O interstitial in amorphous Ga-Zn-O (Ga:Zn = 1:5) (at a site where it relaxes in charge state 0 to a peroxide ion, with O–Zn bonds of 2.01, 2.05 and 2.08 Å on one O and 2.00 and 2.14 Å on the other) was studied in DD-PBE0 (remark: a learned potential made the glass; not checked against measurements, and a related check on crystals missed; a single hole may be bound too weakly; one site in one model; includes a lasting rearrangement of the glass; a lower form of another sort isn't counted), where its U_eff equals -1.39 eV.

the molecular O2 interstitial defect in a-InGaZnO4 (averaged over sites neighbouring voids) was studied in hybrid DFT (HSE06) (remark: a learned potential made the glass; not checked against measurements, and a related check on crystals missed), where its U_eff equals 0.37 eV.

a missing Si atom near the interface of SiO2 on the polar faces of 4H-SiC (in 4H-SiC, 3.2 Å from interface 1 on the Si face (0001) facing SiO2, bonded to 4 C) was studied in HISS (remark: one site in one model; the same calculation in HSE06 missed its lab check), where its effective correlation energy U for defect charge q = -2 equals 0.49 eV and its effective correlation energy U for defect charge q = -3 equals 0.61 eV.

Within TASK, V_N defect in the interface region of Al2O3 on GaN(0001) (3.5 Å deep in GaN from interface 2, the N-polar (000-1) face of GaN in contact with Al2O3, 4-fold Ga coordinated) (remark: one site in one model; the same calculation in HSE06 missed its lab check) is found to have an effective correlation energy U for defect charge q = +1 of 2.65 eV and an effective correlation energy U for defect charge q = 0 of -0.02 eV.

Within DFT (r2SCAN), a trivalent silicon defect bonded to three Si atoms near the interface of Hf0.5Zr0.5O2/SiO2 on Si(001) (0.6 Å inside the Si from interface 1, where its top (001) surface meets SiO2) (remark: one site in one model; the same calculation in HSE06 failed its lab check) is found to have an effective correlation energy U for defect charge q = 0 of 0.72 eV.

Within DFT (r2SCAN), amorphous indium gallium zinc oxide (In:Ga:Zn = 3:2:1 in atomic ratio) with interstitial oxygen (at a site where it rests at charge 0 as a peroxide ion, with O bonded to Ga at 1.94 Å, Ga at 2.00 Å, and O bonded to Zn at 1.97 Å, Zn at 2.35 Å) (remark: a learned potential made the glass; not checked against measurements, and a related check on crystals missed; a single hole may be bound too weakly; one site in one model) is found to have a U_eff of 0.03 eV.

Within HISS, holes self-trapped as a peroxide in the +2 charge state in amorphous gallium zinc oxide (Ga:Zn atomic ratio 5:1) (on atoms at most a few Å from an O site at the VB maximum, starting bond distances to Ga/Ga/Zn = 1.88/1.91/1.92 Å) (remark: a learned potential made the glass; not checked against measurements, and a related check on crystals missed; a single hole may be bound too weakly; one site in one model) is found to have a U_eff of -1.09 eV.

Within DFT (r2SCAN), an interstitial H atom near the interface of Al0.25Ga0.75N strained in-plane to GaN(0001) (2.7 Å into GaN, measured from its Ga-face (0001) junction with Al0.25Ga0.75N (interface 1), N coordination 1 at defect charge +1, Ga coordination 3 at defect charge -1) (remark: one site in one model; its depth differs with its charge; the same calculation in HSE06 missed its lab check) is found to have an effective correlation energy U for defect charge q = 0 of -1.54 eV.